First-principles data

Within r²SCAN with semicore states, an O atom (bonded to 1 In, 1 Ga and 1 Zn at 1.83 to 2.04 Å) in amorphous indium gallium zinc oxide with an atomic ratio of In:Ga:Zn = 1:3:2 (quenched sample no. 5, free of defects) (remark: such values missed their lab check; a learned potential made the glass) is found to have a ¹⁷O quadrupole coupling C_Q (eQV_zz/h) of -4.60 MHz. Within rev-vdW-DF2//r²SCAN+rVV10, NH3 adsorbed on a full inhibitor layer of acetic acid (bound by AcOH → C2H3O2* + ½ H2; 7.6 per nm²) on clean Ru(0001) surface (simulation cell cross-section 1.57 nm²) (remark: r2SCAN+rVV10 missed its lab check on layers' densities and losses; includes a rearrangement of the surface) is found to have an E_ads of the molecule (negative = bound) of -0.39 eV. Within rev-vdW-DF2, substitutional P at the Ni site 4.0 Å below the Ni/Si-terminated NiSi(111) surface (indexed with b < a < c) is found to have a height h of P above the top atoms of the bare surface of -4.02 Å, a P offset from the lattice site of 0.38 Å, a shortest P–Si distance of 2.29 Å, a shortest P–Ni distance of 2.48 Å, a Bader charge of the phosphorus atom of -1.12 e and a max. host atom displacement of 0.37 Å. Within LAK on r²SCAN geometries, an O atom (bonded to 2 In and 2 Zn; 2.28 Å from the defect) at an O vacancy (charge +2; the missing O was bonded to 1 In, 1 Ga and 2 Zn; nearest metals Zn at 2.0 Å, Zn at 2.3 Å, In at 2.6 Å, Ga at 2.9 Å and Ga at 3.2 Å) in amorphous indium gallium zinc oxide with an atomic ratio of In:Ga:Zn = 5:1:3 (remark: such values missed their lab check; a learned potential made the glass; includes a lasting rearrangement of the glass) is found to have a ¹⁷O quadrupole coupling C_Q (eQV_zz/h) of -1.44 MHz. the gas-phase DEA pathway from Mg(CF₃)Cl to the fragment anion CF₃⁻ and its neutral counterpart MgCl was studied in B2GP-PLYP-D3(BJ)//ωB97X-D3(BJ) (remark: not checked against measurements), where its thermodynamic threshold (T = 0 K) equals 1.03 eV. Within rev-vdW-DF2//r²SCAN+rVV10, the reaction GeH3CH3(g) → GeH2CH3* + H* (dissociative adsorption) at neighbouring atoms of two dimers in one row (bare Si and bare Si) on clean silicon (001) surface with a 2×1 reconstruction (periodic surface cell, 2.36 nm²) (remark: r2SCAN+rVV10 missed its lab check on barriers) is found to have an activation energy from the adsorbed state of 0.40 eV and a relative energy of the transition state (zero = separated reactants) of -0.19 eV. Within DFT-r2SCAN, Al vacancy in Cu2Al3 (P-3m1) (the 2d Al site) is found to have a defect relaxation volume (180-site supercell) of -5.1 Å^3 and a d_min(vacancy–Cu) of 2.45 Å. Sc-doped wurtzite GaN with Sc on 25% of cation sites ((0001) epitaxial film, +1% biaxial strain, alloy modeled by one Ga₃₆Sc₁₂N₄₈ SQS, polarization reversal of 48 formula units along the lowest path found without constraints) was studied in r²SCAN+rVV10, where its cell volume per cation at the saddle point equals 24.52 Å^3, its transition-state c/a ratio equals 1.576 and its theoretical bandgap energy (at the transition state) equals 2.46 eV. Within ωB97M-V//ωB97X-D3(BJ), the gas-phase dissociative electron attachment e⁻ + PtS → Pt⁻ + S (remark: not checked against measurements; includes a large, rough spin-orbit shift) is found to have a thermodynamic threshold (T = 0 K) of 1.96 eV. EtI adsorbed on amorphous SiO2 with 4.1 Si-CH3 per nm² (molecular adsorbate, areal density 0.69 nm⁻²) was studied in r²SCAN+rVV10 (remark: one small patch, and a learned potential made the glass), where its slab deformation energy equals 0.03 eV, its E(adsorbate in adsorbed geometry) − E(relaxed free adsorbate) equals 0.00 eV, its ΔE_int of the deformed adsorbate and slab equals -0.53 eV and its nonlocal dispersion contribution to the adsorption energy equals -0.35 eV. the transfer of one hydrogen atom from adsorbed HCO to the Mo/N-terminated β-Mo₂N(001) surface to leave adsorbed CO was studied in r²SCAN+rVV10//rev-vdW-DF2 (remark: the same calculation in rev-vdW-DF2 missed its lab check), where its transition-state energy relative to the adsorbed reactant equals 0.33 eV. gaseous SiH2F2 was studied in PBE0-D3(BJ), where its dipole moment equals 1.51 D, its HOMO level equals -9.91 eV, its theoretical ΔE_HOMO-LUMO equals 9.74 eV, its E_ZPE equals 59.9 kJ mol⁻¹, its absolute entropy at 298 K (standard state) equals 263 J/(mol K) and its harmonic wavenumber of the strongest infrared band equals 974 cm⁻¹. an isolated pair of neutral Be and Mo atoms (lowest electronic state found, relative to the separate atoms) was studied in scalar-relativistic Hartree-Fock (remark: not checked against measurements), where its interaction energy ΔE_int at 0.1 Å equals 11422.9 eV, its interaction energy ΔE_int at 0.125 Å equals 7869.2 eV, its interaction energy ΔE_int at 0.15 Å equals 5688.2 eV, its interaction energy ΔE_int at 0.2 Å equals 3324.6 eV, its interaction energy ΔE_int at 0.25 Å equals 2164.1 eV and its interaction energy ΔE_int at 0.3 Å equals 1478.8 eV. Within ωB97X-D3(BJ), the SiH₂Cl₂ + SiH₂I₂ → SiHCl₂I + SiH₃I TS (ligand exchange, gas phase) (singlet pathway) is found to have a r_Si–H (breaking bond) of 1.59 Å, a Mayer bond order of the scissile silicon–hydrogen bond of 0.49, a r_Si–I (breaking bond) of 2.76 Å, a Mayer bond order of the scissile silicon–iodine bond of 0.63, a length of the developing silicon–iodine bond of 2.85 Å and a Mayer bond order (MBO) of the Si–I bond being formed of 0.53. Within B2GP-PLYP-D3(BJ)//ωB97X-D3(BJ), the gas-phase dissociative electron attachment e⁻ + Ta(NEt)Br3 → Ta(NEt)Br2⁻ + Br (remark: not checked against measurements; a ground state's spin is unsure) is found to have a thermodynamic threshold (T = 0 K) of 3.03 eV. HF(ads) on β-Si₃N₄(101̄0), surface termination 4.5 NH₂/nm² + 4.5 NH/nm² (molecular adsorbate, areal density 0.76 nm⁻²) was studied in r²SCAN+rVV10, where its q_ads (Bader, net) equals -0.13 e and its vacuum level shift ΔE_vac due to adsorption equals 0.10 eV.